{"compound": "nickel oxide (NiO2)", "system": "chlorine substitutional on oxygen in a sheet, 1 in 24", "method": "HSE", "total spin moment per cell [Bohr magnetons]": 1}
{"compound": "intermetallic Rh2ZnIn5", "space_group": "P42/m", "system": "(001) slab, 7.1 Å film", "method": "r2SCAN+rVV10", "γ_surf [J/m²]": 1.45}
{"compound": "nickel zinc carbide (Ni6Zn2C)", "space_group": "P4/mmm", "method": "GGA-PBEsol", "remark": "doubtful: the average over energy may be far from the value at the Fermi level itself, and can even change the other way", "DOS near EF (about ±0.4 eV) [states/eV per atom]": 0.627}
{"compound": "strontium lead fluoride (Sr5Pb3F)", "space_group": "Fmmm", "system": "phosphorus substitutional on fluorine, 1 in 4", "method": "GGA-PBEsol", "remark": "doubtful: a label or description may not fit the structure that was computed", "substitutional energy [eV]": 5.01}